Simulation summary

## HfPt₂Se₈Sn [C2/m], neutral antisite hafnium on the platinum sublattice (Hf_Pt), 24-site supercell
rVV10 results
density of states within about 0.4 eV of the Fermi level: 0.267 states/eV per atom

## Al₂FeIr₂PdTi₂ [P-4m2], substitutional ruthenium impurity at the iridium site (Ru_Ir) (8-fold site), 1 out of 8
PBEsol results
substitution energy: 0.32 eV

## CsRbTeF6 [P3], neutral F interstitial, 27-atom cell, from the pure elements
HSE06 results
formation energy: -0.85 eV

## A15 PdV₃, substitutional arsenic impurity at the palladium site (As_Pd), 1 out of 8
r2SCAN results
substitution energy: -1.73 eV